First-principles data

Q: What does LDA give for AlSiP<sub>3</sub> [No. 62]?
A: The calculated smallest valence-to-conduction band gap at the same k-point is 1.190 eV.